CaNi₃P₄O₁₄ in P2₁/c was studied in r²SCAN+U, where its mean phonon frequency (Ca) equals 168 cm-1, its mean phonon frequency (Ni) equals 214 cm-1, its mean phonon frequency (P) equals 648 cm-1 and its mean phonon frequency (O) equals 533 cm-1.

Within r²SCAN, CuBiCaS₃ in P2₁/m is found to have a mean phonon frequency (Ca) of 147 cm-1, a mean phonon frequency (Bi) of 76 cm-1, a mean phonon frequency (Cu) of 101 cm-1 and a mean phonon frequency (S) of 204 cm-1.

CoNiZnF₆ in P-31c was studied in r²SCAN+U, where its mean phonon frequency (Zn) equals 192 cm-1, its mean phonon frequency (Ni) equals 223 cm-1, its mean phonon frequency (Co) equals 221 cm-1 and its mean phonon frequency (F) equals 304 cm-1.

Within r²SCAN, La₂S₃O₁₂ in R-3c is found to have a mean phonon frequency (La) of 134 cm-1, a mean phonon frequency (S) of 693 cm-1 and a mean phonon frequency (O) of 476 cm-1.

PdNiAg₂O₄ in P2/m was studied in r²SCAN+U, where its mean phonon frequency (Ag) equals 120 cm-1, its mean phonon frequency (Ni) equals 234 cm-1, its mean phonon frequency (Pd) equals 266 cm-1 and its mean phonon frequency (O) equals 471 cm-1.

MgCo₂P₂O₈ in P2₁/c was studied in r²SCAN+U, where its mean phonon frequency (Mg) equals 297 cm-1, its mean phonon frequency (Co) equals 215 cm-1, its mean phonon frequency (P) equals 646 cm-1 and its mean phonon frequency (O) equals 519 cm-1.

Within r²SCAN, Li2Si3O7 in Pbcm is found to have a mean phonon frequency (Li) of 431 cm-1, a mean phonon frequency (Si) of 602 cm-1 and a mean phonon frequency (O) of 527 cm-1.

ordered Ba₀.₅Sr₀.₅S in R-3m was studied in r²SCAN+rVV10, where its mean phonon frequency (Ba) equals 93 cm-1, its mean phonon frequency (Sr) equals 117 cm-1 and its mean phonon frequency (S) equals 190 cm-1.

GaCoCuO₄ in Imma was studied in r²SCAN+U, where its mean phonon frequency (Cu) equals 261 cm-1, its mean phonon frequency (Co) equals 219 cm-1, its mean phonon frequency (Ga) equals 235 cm-1 and its mean phonon frequency (O) equals 459 cm-1.

Within r²SCAN+rVV10, P₂TeO₇ in P-1 is found to have a mean phonon frequency (P) of 636 cm-1, a mean phonon frequency (Te) of 169 cm-1 and a mean phonon frequency (O) of 508 cm-1.

Within r²SCAN, PtSbS in P2₁3 is found to have a mean phonon frequency (Pt) of 102 cm-1, a mean phonon frequency (Sb) of 148 cm-1 and a mean phonon frequency (S) of 225 cm-1.

spodiosite-type Ca₂AsO₄Cl was studied in r²SCAN, where its mean phonon frequency (Ca) equals 198 cm-1, its mean phonon frequency (As) equals 335 cm-1, its mean phonon frequency (O) equals 447 cm-1 and its mean phonon frequency (Cl) equals 152 cm-1.

Cs₃PuO₄(OH)₂·3H₂O in C2/c was studied in r²SCAN, where its mean phonon frequency (Cs) equals 61 cm-1, its mean phonon frequency (Pu) equals 155 cm-1, its mean phonon frequency (O) equals 356 cm-1 and its mean phonon frequency (H) equals 1662 cm-1.

Within r²SCAN+U, Sr2YFeO5 in Cmc21 is found to have a mean phonon frequency (Sr) of 141 cm-1, a mean phonon frequency (Y) of 197 cm-1, a mean phonon frequency (Fe) of 267 cm-1 and a mean phonon frequency (O) of 374 cm-1.

KCdSb in P4/nmm was studied in r²SCAN+rVV10, where its mean phonon frequency equals 97 cm-1, its Debye temperature of the mean phonon frequency equals 185 K, its widest phonon gap equals 0 cm-1, its zero point energy equals 18.0 meV/atom and its isochoric specific heat at 298 K equals 0.268 J/(g K).

Within r²SCAN+rVV10, SnMnTl₂Te₄ in I-42m is found to have a mean phonon frequency of 87 cm-1, a Debye temperature of the mean phonon frequency of 167 K, a widest phonon gap of 18 cm-1, a zero point energy of 16.2 meV/atom and an isochoric specific heat at 298 K of 0.179 J/(g K).